Mg3HgSe4 (Pmn21)
functional: r2SCAN and r2SCAN+rVV10
ε$_{∞}$: 5.17
vibrational part of the static dielectric constant: 3.66
refractive index: 2.27
Δn: 0.032
reflectance in the transparent region below the gap: 0.151
electronic polarisability: 29.7 Å³ per formula unit

KCoO$_{2}$ (I$\bar{4}$2d)
functional: r2SCAN+U and HSE06
ε$_{∞}$: 4.41
vibrational part of the static dielectric constant: 19.0
refractive index: 2.10
Δn: 0.070
reflectance in the transparent region below the gap: 0.126
electronic polarisability: 7.51 Å³ per formula unit

forsterite (Mg$_{2}$SiO$_{4}$) (Pnma)
functional: HSE06
ε$_{∞}$: 2.68
refractive index: 1.64
Δn: 0.032
reflectance in the transparent region below the gap: 0.059
electronic polarisability: 6.21 Å³ per formula unit
measured: refractive index 1.65 (orthorhombic, at 589 nm), size of the birefringence 0.035 (forsterite, at 589 nm)

LiCaN (Pnma)
functional: HSE06
ε$_{∞}$: 4.95
refractive index: 2.23
Δn: 0.078
reflectance in the transparent region below the gap: 0.144
electronic polarisability: 5.75 Å³ per formula unit